a free-standing (001) film of 6 cation layers cut from polar orthorhombic (Pca21) Hf0.5Zr0.5O2, polar axis c, Hf and Zr in alternate planes, 1×2 cell, with 2 × (OH⁻ added on the positive face and H⁺ added on the negative face), doped with 1 Sr for Hf and 1 O vacancy per 53 Å² cell, dopants in the outermost cation layer at the polarization's negative face | LDA on r²SCAN+rVV10 geometries (remark: not checked against measurements) | solution energy E_sol referenced to NaCl-type SrO and monoclinic HfO2: -1.633 eV per Sr